Simulation summary

* pristine copper (111) substrate, N atom (bonded to 3 C and Al) of intact adsorbed AlH3(NMe3), surface coverage 1.14 nm⁻²: PBEsol ΔSCF on r²SCAN+rVV10 geometries (remark: its lab check passed, but had no case like this; at best metastable, as a reacted form is lower; the hole is probably overscreened in this small cell) BE(N 1s) relative to the Fermi edge with single-line experimental calibration 401.46 eV
* pristine GaN(10-10), N atom (bonded to 3 H, and to Ga of the surface; donating an H bond to N) of intact adsorbed NH3, surface coverage 1.01 nm⁻²: r²SCAN ΔSCF on r²SCAN+rVV10 geometries (remark: its lab check passed, but had no case like this) N 1s core ionization energy (relative to the vacuum level of the surface with no adsorbate, calibrated using one experimental peak) 405.70 eV, N 1s CLS relative to the substrate component 3.91 eV, N 1s BE shift from the substrate line (initial-state part only) 1.99 eV, final-state term of ΔE_B(N 1s) relative to the substrate peak 1.92 eV
* Si(100)-(2×1) with one NH2 and one H coadsorbed on each dimer in a non-alternating arrangement along the row, surface N atom (bonded to 2 H and Si, and to Ga of the adsorbate; donating an H bond to N; 0.1 Å below the adsorbate-free surface's top heavy atom) beside intact adsorbed GaEt3, surface coverage 0.85 nm⁻²: HSE06 ΔSCF on r²SCAN+rVV10 geometries (remark: its lab check passed, but had no case like this) N 1s core ionization energy (relative to the vacuum level of the surface with no adsorbate, calibrated using one experimental peak) 402.97 eV
* clean β-Si3N4(0001) surface, N atom (in C5H16NSi2; bonded to H and 2 Si, and to Si of the surface; donating an H bond to N) of reacted SiMe3(NHSiMe3) (split into C5H16NSi2 (on N and Si) and CH3 (on Si)), surface coverage 0.67 nm⁻²: HSE06 ΔSCF on r²SCAN+rVV10 geometries (remark: its lab check passed, but had no case like this; the surface is metastable, as it has a lower form; other products may be lower) N 1s core ionization energy (relative to the vacuum level of the surface with no adsorbate, calibrated using one experimental peak) 404.58 eV, N 1s CLS relative to the substrate component 1.92 eV
* a-SiO2 (4.1 F/nm²), N atom (bonded to H, C and N) of intact adsorbed 1,2,4-triazole, surface coverage 0.69 nm⁻²: HSE06 ΔSCF on r²SCAN+rVV10 geometries (remark: its lab check passed, but had no case like this; one small patch, and a learned potential made the glass; the surface is metastable, as it has a lower form) N 1s core ionization energy (relative to the vacuum level of the surface with no adsorbate, calibrated using one experimental peak) 408.56 eV
* hydroxylated anatase TiO2(001), with 4.7 terminal OH per nm², N atom (in C8H24N4Ta; bonded to 2 C and Ta; one of 4 alike) of the adsorbed product of the step O-H* + Ta(NMe2)5 → O-Ta(NMe2)4* + HNMe2, coverage 0.78 per nm²: HSE06 ΔSCF on r²SCAN+rVV10 geometries (remark: its lab check passed, but had no case like this; the real surface's full reconstruction is left out; the product may have lower forms) N 1s core ionization energy (relative to the vacuum level of the surface with no adsorbate, calibrated using one experimental peak) 403.71 eV
* NH/TiN(111) (1 ML, bulk-continuation N sites), surface N atom (bonded to 2 H and 3 Ti; donating an H bond to Br; 0.2 Å above the adsorbate-free surface's top heavy atom) beside reacted HBr (split into Br (with no bond to the surface) and H (on N)), surface coverage 1.08 nm⁻²: RPBE ΔSCF on r²SCAN+rVV10 geometries (remark: its lab check passed, but had no case like this; an idealized termination; other products may be lower) BE(N 1s) relative to the Fermi edge with single-line experimental calibration 397.68 eV, N 1s CLS relative to the substrate component 0.46 eV
* pristine hexagonal La2O3(0001), N atom (bonded to 2 C and Hf, and to La of the surface; one of 3 alike) of intact adsorbed HfCp(NMe2)3, surface coverage 0.83 nm⁻²: r²SCAN ΔSCF on r²SCAN+rVV10 geometries (remark: its lab check passed, but had no case like this; a little less sure, as it converged slowly) N 1s core ionization energy (relative to the vacuum level of the surface with no adsorbate, calibrated using one experimental peak) 402.45 eV
* hydroxylated (-111) face of monoclinic-phase HfO2 bearing 2.3 terminal and 2.3 bridging OH groups per square nanometer, N atom (in C4H12N2Sn; bonded to 2 C and Sn, and to Hf of the surface) of the adsorbed product of the step O-H* + O-Sn(NMe2)3* → (O)2Sn(NMe2)2* + HNMe2 (earlier: Sn(NMe2)4 binds at O-H and loses NMe2 as HNMe2), surface coverage 0.76 nm⁻²: HSE06 ΔSCF on r²SCAN+rVV10 geometries (remark: its lab check passed, but had no case like this; the product may have lower forms) N 1s core ionization energy (relative to the vacuum level of the surface with no adsorbate, calibrated using one experimental peak) 403.79 eV